{"compound": "V2BC", "space_group": "Cmcm, #63", "method": "r²SCAN+rVV10", "calculated band gap [eV]": 0.00}
{"compound": "PtSe", "space_group": "R-3m, #166", "method": "r²SCAN+rVV10", "volume per atom [Å3/atom]": 19.6}
{"compound": "aluminum-doped 4H-SiC with a doping concentration of 10^20.4 cm⁻³, grown at 2200 °C, an anion share of 0.9 and a hydrogen pressure of 10^−1 bar", "method": "HSE06 defect energies in mass action", "remark": "hydrogen from H2 or its compound with the anion, whichever gives it the lower chemical potential", "log10 of the hole concentration in cm⁻³": 19.55, "solute supersaturation Δμ [eV]": 0.113}
{"compound": "ordered Na0.25Li0.75Cl", "space_group": "Pm-3m, #221", "method": "r2SCAN meta-GGA", "EST (hole) [eV]": 1.20, "depth of the hole polaron level [eV]": 3.32}
{"compound": "CH2Br2", "method": "VASP (PBE-MBD)", "E_lattice [kJ/mol]": 41.0, "volume per mole of formula units [cm³/mol]": 59.5}
{"compound": "Sr2FeO4", "space_group": "I4/mmm, #139", "system": "neutral O vacancy defect, O-rich", "method": "r2SCAN meta-GGA", "energy of formation [eV]": 2.33}
{"compound": "PtSi53", "space_group": "F-43m, #216", "method": "r2SCAN meta-GGA", "volume per atom [Å3/atom]": 20.1}
{"compound": "SrSiN2", "space_group": "P2_1/c, #14", "method": "r2SCAN meta-GGA", "optical dielectric constant calculated with r2SCAN": 4.43}